Computed values

Compound & Symmetry & Case & Theory & Remark & Result \\
\hline
KCdFCl$_{2}$ & P2$_{1}$/m & neutral interstitial hydrogen (H$_{\mathrm{i}}$), 30-atom simulation cell & r²SCAN & - & largest shift of a host atom 2.100 Å \\
TaSi$_{2}$ & P3$_{1}$12 & titanium replacing silicon (Ti$_{\mathrm{Si}}$), on 1 of 18 sublattice sites & HSE06 & - & density of states within about 0.4 eV of the Fermi level 0.256 states/eV per atom \\
Mg$_{2}$Zn$_{4}$S$_{3}$Se$_{3}$ & Pm & neutral zinc self-interstitial (Zn$_{\mathrm{i}}$), 24 atoms per supercell, pure elements as reference & HSE06 & - & formation energy 3.1 eV \\
ZnAlAsS & R3m & - & PBEsol & - & bulk modulus 72 GPa \\
SnGe3O8 & P2/m & neutral Ge vacancy (site 1 of 2), 48-atom cell, from the pure elements & PBEsol & - & formation energy 11.9 eV \\
LuTlS$_{2}$ & R$\bar{3}$m & cadmium replacing thallium (Cd$_{\mathrm{Tl}}$), on 1 of 7 sublattice sites & MS0 & doubtful: it includes the strain energy of another functional's geometry & substitution energy 1.3 eV \\
BiSb$_{5}$SeTe$_{8}$ & Cm & freestanding sheet, layer number N = 1 & HSE06+D3 & - & cleavage energy 0.3 J/m2 \\
ordered In$_{0.5}$Ga$_{0.5}$S$_{0.5}$Te$_{0.5}$ & - & freestanding sheet & r²SCAN & doubtful & ionization energy 6.3 eV \\